Formula & Space group & System & Functional & Remark & Result \\
\hline
scandium oxide & Ia-3, #206 & migration of the Fe$_\text{Sc}$–V$_\text{Sc}$ pair, bixbyite, 3- charge state, unpaired electrons: 5 & HSE06 hybrid DFT & - & 3D migration barrier 2.40 eV; energy at the top of the highest solute-atom jump 1.90 eV \\
germanium dioxide & P4$_{2}$/mnm, #136 & interstitial silver (Ag$_\text{i}$) diffusion, rutile, 1+ charge state & HSE06 hybrid DFT & - & barrier to migration in the [0 0 1] direction 0.17 eV \\
L12-ordered Mn$_{3}$Ir & - & manganese vacancy diffusion, path: the easiest & r²SCAN on a learned potential's paths & - & E$_{m}$ 0.92 eV \\
Y3Al5O12 & Ia-3d & Sb migration by the interstitial mechanism, garnet, charge +5 & HSE06 hybrid DFT & In r2SCAN a form with the displaced host atom further from the guest, or the host further rearranged, lies up to 0.6 eV below the lowest compact form & 3D migration barrier 2.50 eV \\
boron nitride & - & interstitial hydrogen (H$_\text{i}$) diffusion, hexagonal, 1- charge state & CCSD(T) embedded in RPA+ & this method missed its lab check & migration barrier in the (0 0 1) plane 0.44 eV \\
Sc$_{4}$C$_{3}$ & I-43d, #220 & scandium vacancy diffusion, ion charge: 3, path: the easiest & HSE06 on a learned potential's paths & - & E$_{m}$ 0.89 eV \\
InRuO$_{4}$ & P2$_{1}$/c, #14 & oxygen vacancy diffusion, ion charge: -2, path: the easiest & r²SCAN on a learned potential's paths & - & E$_{m}$ 0.69 eV \\
tungsten diselenide & P6$_{3}$/mmc, #194 & interstitial copper (Cu$_\text{i}$) diffusion, bulk 2H, 1+ charge state & r2SCAN meta-GGA & - & migration barrier in the (0 0 1) plane 0.52 eV \\
SrTiO3 & - & Ti migration by the vacancy mechanism, tetragonal, charge -4 & HSE06 hybrid DFT & The elastic band doubled back on itself, so its highest point may not be the hop's lowest saddle; not checked against measurements & activation energy for one hop over the second-shortest distance (3.91 Å) 5.04 eV \\
ZnS & - & Al migration by the interstitial mechanism, zinc-blende, charge +3 & CCSD(T) embedded in RPA+ & In r2SCAN a form with the displaced host atom further from the guest, or the host further rearranged, lies up to 0.3 eV below the lowest compact form; this method missed its lab check & 3D migration barrier 1.80 eV \\
disilicon dinitride oxide & Cmc2$_{1}$, #36 & interstitial manganese (Mn$_\text{i}$) diffusion, orthorhombic, 2+ charge state, unpaired electrons: 5 & HSE06 hybrid DFT & - & barrier to migration in the [0 0 1] direction 0.68 eV \\
theta-CuAl2 & I4/mcm & Al migration by the interstitial mechanism, path: the easiest & r²SCAN on a learned potential's paths & - & E$_{m}$ 0.19 eV \\
Al2O3 & - & Zn migration by the interstitial mechanism, θ-phase, charge 0 & HSE06 hybrid DFT & this method missed its lab check & ΔE$_{m}$ ([0 1 0] direction) 0.43 eV \\
BAs & F-43m & O migration by the interstitial mechanism, zinc-blende, charge 0 & r2SCAN meta-GGA & - & 3D migration barrier 2.47 eV \\
YOF & R-3m & Ga migration by the vacancy mechanism, rhombohedral, on Y's site, paired with a vacancy of Y, charge -3 & r2SCAN meta-GGA & - & migration barrier in the (0 0 1) plane 3.21 eV; energy at the top of the highest solute-atom jump 2.54 eV; upper bound for the barrier height of long-range 3-D migration 3.74 eV \\
silicon carbide & - & interstitial boron (B$_\text{i}$) diffusion, 3C, 3+ charge state & r2SCAN meta-GGA & this method missed its lab check & 3D migration barrier 2.91 eV \\
hafnium oxide & - & interstitial silicon (Si$_\text{i}$) diffusion, polar orthorhombic, neutral charge state & RPA+ on r²SCAN's orbitals & this method missed its lab check & ΔE$_{m}$ ([0 0 1] direction) 1.45 eV \\
tin dioxide & - & migration of the La$_\text{Sn}$–V$_\text{Sn}$ pair, rutile, 5- charge state & r2SCAN meta-GGA & The guest and the vacancy have formal charges of one sign, so they may repel, and be kept together only by the definition; this method missed its lab check & ΔE$_{m}$ ([0 0 1] direction) 3.54 eV \\
In2O3 & Ia-3 & Pt migration by the interstitial mechanism, bixbyite, charge +2 & HSE06 hybrid DFT & r2SCAN's barrier changed by +0.32 eV from the smaller supercell to the larger, so it may not be converged in the cell's size & 3D migration barrier 1.31 eV \\
gallium arsenide & - & interstitial helium (He$_\text{i}$) diffusion, zinc-blende, neutral charge state & HSE06 hybrid DFT & - & 3D migration barrier 0.67 eV \\
magnesium oxide & Fm-3m, #225 & migration of the Cu$_\text{Mg}$–V$_\text{Mg}$ pair, rock-salt, 2- charge state, unpaired electrons: 1 & r2SCAN meta-GGA & The lowest form has the vacancy as far from the guest as the definition allows, so they may repel, and be kept together only by the definition & 3D migration barrier 2.09 eV; energy at the top of the highest solute-atom jump 1.08 eV \\
yttrium oxide & - & interstitial magnesium (Mg$_\text{i}$) diffusion, bixbyite, 2+ charge state & CCSD(T) embedded in RPA+ & this method missed its lab check & 3D migration barrier 1.08 eV \\
hafnium silicate & I4$_{1}$/amd, #141 & interstitial carbon (C$_\text{i}$) diffusion, zircon-type, 2- charge state & r2SCAN meta-GGA & - & barrier to migration in the [1 0 0] direction 1.26 eV; upper bound for the barrier height of long-range 3-D migration 1.40 eV \\
zinc oxide & - & interstitial carbon (C$_\text{i}$) diffusion, wurtzite, 2+ charge state & RPA+ on HSE06's orbitals & this method missed its lab check & migration barrier in the (0 0 1) plane 1.03 eV \\